Computed values

| Compound | System | Method | Remark | Result |
|---|---|---|---|---|
| methylated amorphous SiO<sub>2</sub> with 2.8 Si-CH<sub>3</sub>/nm² and 1.4 OH/nm² (model of SiOCH) | reaction O-H* + Ru(EtCp)(dmpd) → O-Ru(EtCp)* + Hdmpd (Ru(EtCp)(dmpd) = (2,4-dimethylpentadienyl)(ethylcyclopentadienyl)ruthenium) at a full inhibitor layer of bis(dimethylamino)dimethylsilane (bound by SiMe2(NMe2)2 + H* → SiC4H12N* + C2H7N; 0.7 per nm²), 1.45 nm² cell, gas at 10 Pa | transition-state theory on HSE06-D3(BJ)//r2SCAN+rVV10 | not checked against measurements; a spectator ligand has slipped on or left its metal; from a constrained structure, not a true saddle; one patch of a glass that a learned potential made; the slab may have a lower form; the top may be a constrained point on the way into the layer; with estimated vibrations | log10[k(250 °C)/s⁻¹] for the adsorbed precursor state reacting -4.7; log10 of the back-reaction rate constant in s⁻¹ at 250 °C 6.3 |
| amorphous HfO<sub>2</sub> with 6.7 OH/nm² | reaction O-[C3H9Si]* + HfI4 → O-HfI3* + [C3H9Si]I at a full inhibitor layer of (dimethylamino)trimethylsilane (bound by SiMe3(NMe2) + H* → SiC3H9* + C2H7N; 2.5 per nm²), 1.19 nm² cell, gas at 10 Pa | transition-state theory on rev-vdW-DF2//r2SCAN+rVV10 | not checked against measurements; one patch of a glass that a learned potential made; with estimated vibrations | log10[k(250 °C)/s⁻¹] for the adsorbed precursor state reacting -5.2 |
| bare W(110) | reaction [C4H9S]* + SiH2(NEt2)2 → NEt2* + [C4H9S]SiH2(NEt2) (SiH2(NEt2)2 = bis(diethylamino)silane) at a full inhibitor layer of butanethiol (bound by BuSH → C4H9S* + ½ H2; 6.1 per nm²), 1.48 nm² cell, gas at 10 Pa | transition-state theory on optB88-vdW//r2SCAN+rVV10 | not checked against measurements; from a constrained structure, not a true saddle; with estimated vibrations | log10[k(250 °C)/s⁻¹] for the adsorbed precursor state reacting -81.0 |